{"formula": "La6PbSn", "sg": "Fm-3m", "xc": "r²SCAN", "enthalpy of formation [eV atom⁻¹]": -0.52}